Calculated properties

formula & symmetry & case & functional & remark & result \\
\hline
the Σ83 (735)[11-2] symmetric tilt grain boundary in bcc W & - & - & DFT-r2SCAN & not checked against measurements & separation energy per unit area with respect to the crystal's relaxed free surfaces 5.02 J/m²; perfect-crystal cleavage energy for the planes of the boundary 7.75 J/m² \\
B in place of one Ru atom 4.3 Å below the Al-terminated RuAl(100) surface & - & B relaxes off the site & r²SCAN+rVV10 on rescaled rev-vdW-DF2 geometries & the same calculation in rev-vdW-DF2 missed its lab check on pure metals & substitution energy of B for Ru (B referenced to gas-phase BH3 minus 3/2 H2, Ru to solid Ru) 1.37 eV \\
Nb at the coincidence-site interface joining Mo(110) to TiN(001) & - & energetically preferred site, 0.84 nm² of interface per solute atom, 12:10 surface cells matched at 26.2°, mismatch strain of -1.9% and -4.1% taken up by TiN & DFT-r2SCAN & an idealized interface, with no sites tried inside the TiN & distance between the niobium solute and its closest nitrogen neighbor 2.25 Å; distance between the niobium solute and its closest molybdenum neighbor 2.59 Å; distance between the niobium solute and its closest titanium neighbor 2.84 Å; Bader charge on the Nb solute atom 0.72 e; Voronoi polyhedral volume of the Nb solute atom 17.3 Å^3 \\
amorphous Al2O3 with 7.2 OH per nm² & - & reaction O-H* + Ru(EtCp)2 → O-Ru(EtCp)* + EtCpH (Ru(EtCp)2 = bis(ethylcyclopentadienyl)ruthenium) at a full inhibitor layer of acetylacetone (enol) (bound by Hacac + OH* → C5H7O2* + H2O; 3.6 per nm²), less one molecule per cell,, 1.11 nm² cell, gas at 10 Pa & transition-state theory on rev-vdW-DF2//r²SCAN+rVV10 & not checked against measurements; an unconfirmed saddle; one patch of a glass that a learned potential made; the separated products may be too high; the slab has a lower form; with estimated vibrations & log10 of the net rate per site in s⁻¹ at 150 °C, for this reaction in the absence of competing ones -29.6; log10 of the net rate per site in s⁻¹ at 250 °C, for this reaction in the absence of competing ones -24.4; log10 of the net rate per site in s⁻¹ at 350 °C, for this reaction in the absence of competing ones -20.9 \\
a-Ga2O3 & - & Ga atom (bonded to 4 O; 3.79 Å from the defect) at an O vacancy holding one H (charge +1; as H on metal; the missing O was bonded to 3 Ga; nearest metals Ga at 1.8 Å, Ga at 1.9 Å, Ga at 2.4 Å, Ga at 3.3 Å and Ga at 3.6 Å) & LAK on r²SCAN geometries & such values missed their lab check; a learned potential made the glass; the sign means little, as η is near 1 & ⁷¹Ga quadrupole coupling constant (C_Q) 19.1 MHz \\
wurtzite GaN with Lu on 33.3% of the cation sites & - & (0001) film at +3% biaxial strain, one quasi-random Ga32Lu16N48 cell & DFT-PBEsol & the same calculation in r2SCAN+rVV10 missed its lab check & ε∞,⊥ 6.52; extraordinary component of the high-frequency dielectric tensor, E ∥ c 6.73 \\
gas-phase reaction Ca(OiPr)2 → Ca(OH)(OiPr) + propene & - & - & transition-state theory on ωB97M(2)//PBE0-D3(BJ) & not checked against measurements & log10 of the first-order rate coefficient at the high-pressure limit, in s⁻¹, at 200 °C -16.6; log10 of the first-order rate coefficient at the high-pressure limit, in s⁻¹, at 300 °C -11.4; log10 of the first-order rate coefficient at the high-pressure limit, in s⁻¹, at 400 °C -7.7 \\
non-crystalline In–Ga–Zn oxide with [In]:[Ga]:[Zn] = 3:2:1 & - & O atom (bonded to 1 In and 2 Ga; 3.66 Å from the defect) at an O vacancy (charge 0; the missing O was bonded to 2 In and 1 Ga; nearest metals In at 1.8 Å, In at 2.3 Å, Ga at 2.6 Å, Ga at 3.0 Å and Ga at 3.3 Å) & DFT-r2SCAN & such values missed their lab check; a learned potential made the glass; it may ionize in a larger cell & NQCC C_Q for ¹⁷O 4.93 MHz; EFG asymmetry parameter η 0.69 \\
non-crystalline In–Ga–Zn oxide with [In]:[Ga]:[Zn] = 1:2:1 & - & In atom (neighbours O at 2.07, 2.19, 2.19, 2.20 and 2.21 Å; nearest metal Zn at 3.06 Å; 2.4 Å from the defect) at an O vacancy holding one H (charge 0; as H on metal; the missing O was bonded to 2 In and 1 Ga; nearest metals Zn at 1.7 Å, Ga at 1.9 Å, In at 2.4 Å, In at 2.5 Å and In at 3.8 Å) & LAK on r²SCAN geometries & a learned potential made the glass; it may ionize in a larger cell; this form is never the stable one in HSE06 & s contribution to the local spin moment in the PAW sphere 0.003 electrons; p-projected spin density integrated over the atomic PAW sphere 0.001 electrons; net spin of d character in the atom's projector augmented-wave sphere 0.001 electrons \\
Mo2N & I41/amd & randomly distributed N vacancies, concentration 36% on the nitrogen sublattice, 12.0 per 100 sites overall, frozen ions, orientationally averaged & r²SCAN + Kubo-Greenwood on PBEsol geometries & not checked against measurements; the perfect host distorts too; even the perfect host changes shape in PBEsol, so it may not keep this structure; a cell changed shape, which a film might not allow & electrical resistivity in the T → 0 limit 81.5 micro-ohm cm; specific residual resistivity of the defects ρ0/c 6.8 μΩ cm per % of sites \\
bare Ru(0001) & - & (cyclopentadienyl)tris(dimethylamido)hafnium adsorbed on a full inhibitor layer of acetylacetone (enol) (bound by Hacac → C5H7O2* + ½ H2; 2.5 per nm²), 1.57 nm² cell & r²SCAN+rVV10 & not checked against measurements & molecular E_ads, negative for exothermic adsorption -1.03 eV \\
a single Cu adatom at a close-packed step of Al(100) & - & - & transition-state theory on PBEsol with r²SCAN+rVV10's prefactor & the same calculation in r2SCAN+rVV10 missed its lab check on barriers & hop frequency per pathway along the bottom of the step at 25 °C 140 s⁻¹; hop frequency per pathway along the bottom of the step at 100 °C 18000 s⁻¹; hop frequency per pathway along the bottom of the step at 250 °C 4.8e+06 s⁻¹; hop frequency per pathway along the bottom of the step at 400 °C 1.1e+08 s⁻¹ \\